## YIr2P (space group I41/amd)
r2SCAN meta-GGA results
real part of the dielectric function at 633 nm: 5.6
optical dielectric constant (imaginary part, 633 nm): 21

## K<sub>2</sub>SrInAs<sub>2</sub> (space group Pmc2<sub>1</sub>, no. 26)
r²SCAN+rVV10 results
real part of the dielectric function at 633 nm: 9.5
optical dielectric constant (imaginary part, 633 nm): 4.2

## ScTiO (space group P4/nmm)
r2SCAN meta-GGA results
real part of the dielectric function at 633 nm: -3.6
optical dielectric constant (imaginary part, 633 nm): 9.6

## TiVAu (space group P4/nmm, no. 129)
r2SCAN meta-GGA results
real part of the dielectric function at 633 nm: 11
optical dielectric constant (imaginary part, 633 nm): 26

## Sc<sub>4</sub>GeTe<sub>4</sub> (space group C2/m, no. 12)
r²SCAN+rVV10 results
real part of the dielectric function at 633 nm: 7.9
optical dielectric constant (imaginary part, 633 nm): 14

## AuZn3 (space group Pm-3n)
r2SCAN meta-GGA results
real part of the dielectric function at 633 nm: -6.6
optical dielectric constant (imaginary part, 633 nm): 37

## Y<sub>2</sub>Au<sub>6</sub>Zn (space group P-3m1, no. 164)
r2SCAN meta-GGA results
real part of the dielectric function at 633 nm: -15
optical dielectric constant (imaginary part, 633 nm): 14

## Au5Sb (space group Cmmm)
r2SCAN meta-GGA results
real part of the dielectric function at 633 nm: -17
optical dielectric constant (imaginary part, 633 nm): 22

## SmAuAl (space group Pnma)
r2SCAN meta-GGA results
real part of the dielectric function at 633 nm: -3.9
optical dielectric constant (imaginary part, 633 nm): 17

## IrTeSe (space group P3m1)
r²SCAN+rVV10 results
real part of the dielectric function at 633 nm: 1.6
optical dielectric constant (imaginary part, 633 nm): 8.6

## NiAlGe (space group P4/nmm, no. 129)
r2SCAN meta-GGA results
real part of the dielectric function at 633 nm: 10
optical dielectric constant (imaginary part, 633 nm): 14

## Th<sub>5</sub>PSe<sub>4</sub> (space group I4/mmm, no. 139)
r²SCAN+rVV10 results
real part of the dielectric function at 633 nm: -7.9
optical dielectric constant (imaginary part, 633 nm): 5.2